Cleavage through a sheet of Hf on Rh sites in the (111) plane of cubic Rh [Fm3̄m] (Hf areal density 4.0 nm⁻², i.e. 1 per 4 in-plane primitive cells, uncharged cell, interlayer spacing 2.19 Å at the cut) was studied in r2SCAN+rVV10 on r2SCAN geometries (remark: the same calculation in r2SCAN missed its lab check; r2SCAN probably overstates the clean faces' magnetism), where its change in relaxed work of separation per Hf atom (bulk-to-surface segregation energy, negative if embrittling) equals 0.06 eV and its relative shift of the relaxed separation work from the pure-crystal value equals 0.7 %.
Within r2SCAN+rVV10 on rescaled PBEsol geometries, cleavage through a sheet of Hf on Co sites in the (0001) plane of Co [P63/mmc] (4.78 Hf per nm² or 1 per 4 primitive cells of the plane, neutral cell, cut between atomic planes 1.98 Å apart) (remark: the same calculation in PBEsol missed its lab check) is found to have a change in relaxed work of separation per Hf atom (bulk-to-surface segregation energy, negative if embrittling) of -0.74 eV and a relative shift of the relaxed separation work from the pure-crystal value of -11.0 %.